First-principles data

HZO (P21), palladium dopant on a zirconium site, an ordered alloy / DD-RSH-CAM / emission linewidth at 300 K for electron capture by the -1 charge state: 0.82 eV
Zn3MgSe4 (P-43m), silver dopant on a magnesium site, an ordered alloy / DD-RSH-CAM (remark: this method missed its lab check on levels) / emission linewidth at 300 K for electron capture by the 0 charge state: 0.28 eV
inverse spinel zinc orthostannate (P4122), sodium dopant on a zinc site, on the 4a site with 6 O neighbours at a mean 2.12 Å / HSE06 (remark: a lower state may be missing; a charge may not be stable; not checked against measurements) / emission linewidth at 300 K for electron capture by the 0 charge state: 0.65 eV
wurtzite beryllia, potassium interstitial defect / HSE06 (remark: a lower state may be missing; the carriers may be the host's own; this method missed its lab check on levels) / emission linewidth at 300 K for hole capture by the 0 charge state: 1.12 eV
CdI2-type hafnium disulphide, bismuth dopant on a sulfur site / DD-RSH-CAM (remark: a charge may not be stable; this method missed its lab check on levels) / emission linewidth at 300 K for hole capture by the -1 charge state: 0.34 eV
boron nitride (F-43m), palladium dopant on a boron site / DD-RSH-CAM / emission linewidth at 300 K for hole capture by the -1 charge state: 0.59 eV
CdMg3Te4 (P-43m), arsenic dopant on a magnesium site, an ordered alloy / HSE06 / emission linewidth at 300 K for hole capture by the 0 charge state: 0.51 eV
Al3YN4 (Cm), vanadium dopant on an yttrium site, an ordered alloy / DD-RSH-CAM (remark: this method missed its lab check on levels) / emission linewidth at 300 K for hole capture by the 0 charge state: 0.67 eV
cubic lanthanum(III) oxide (Ia-3), nitrogen dopant on an oxygen site / DD-RSH-CAM (remark: this method missed its lab check on levels) / emission linewidth at 300 K for hole capture by the -1 charge state: 0.62 eV
AlGa3P4 (P-43m), tin dopant on a phosphorus site, an ordered alloy / DD-RSH-CAM (remark: this method missed its lab check on levels) / emission linewidth at 300 K for electron capture by the 0 charge state: 0.33 eV
AlInP2 (P-4m2), iron dopant on an indium site / HSE06 (remark: this method missed its lab check on levels) / emission linewidth at 300 K for electron capture by the 0 charge state: 0.23 eV
wurtzite cadmium(II) sulfide, bismuth dopant on a sulfur site / DD-RSH-CAM (remark: this method missed its lab check on levels) / emission linewidth at 300 K for hole capture by the -1 charge state: 0.35 eV
tetragonal germanium oxide, scandium dopant on a germanium site / DD-RSH-CAM (remark: a charge may not be stable; this method missed its lab check on levels) / emission linewidth at 300 K for electron capture by the 0 charge state: 0.79 eV
Al3GaP4 (P-43m), bismuth dopant on an aluminum site, an ordered alloy / HSE06 / emission linewidth at 300 K for hole capture by the 0 charge state: 0.24 eV
ScAl7N8 (Cm), Ir on Sc's site, an ordered alloy / HSE06 / emission linewidth at 300 K for electron capture by the +1 charge state: 0.63 eV
Al8SbAs7 (F-43m), tungsten interstitial defect, an ordered alloy / HSE06 (remark: a lower state may be missing; this method missed its lab check on levels) / emission linewidth at 300 K for hole capture by the 0 charge state: 0.22 eV
orthorhombic yttrium trifluoride (Pnma), phosphorus interstitial defect / DD-RSH-CAM (remark: a lower state may be missing; this method missed its lab check on levels) / emission linewidth at 300 K for hole capture by the 0 charge state: 0.92 eV
ZnMgSe2 (P-4m2), ruthenium dopant on a magnesium site, an ordered alloy / HSE06 / emission linewidth at 300 K for hole capture by the -1 charge state: 0.27 eV
cubic gallium(III) phosphide, iodine dopant on a phosphorus site / DD-RSH-CAM (remark: a charge may not be stable) / emission linewidth at 300 K for hole capture by the +1 charge state: 0.33 eV
silicon carbodiimide nitride (Aea2), chromium dopant on a carbon site / HSE06 (remark: this method missed its lab check on levels) / emission linewidth at 300 K for hole capture by the -1 charge state: 0.73 eV
Ge4SeS3 (P-1), rhenium dopant on a germanium site, an ordered alloy, on the 2i site with 2 S + 1 Se neighbours at a mean 2.48 Å / DD-RSH-CAM / emission linewidth at 300 K for electron capture by the 0 charge state: 0.25 eV
ferroelectric LN (R3c), silver dopant on a niobium site / DD-RSH-CAM / emission linewidth at 300 K for hole capture by the -4 charge state: 0.74 eV
zinc-blende gallium antimonide, iron interstitial defect / DD-RSH-CAM (remark: an unsure finite-size correction; a lower state may be missing; this method missed its lab check on levels) / emission linewidth at 300 K for electron capture by the +2 charge state: 0.14 eV
Zn4SeS3 (P-43m), bismuth dopant on a selenium site, an ordered alloy / HSE06 (remark: not checked against measurements) / emission linewidth at 300 K for hole capture by the -1 charge state: 0.38 eV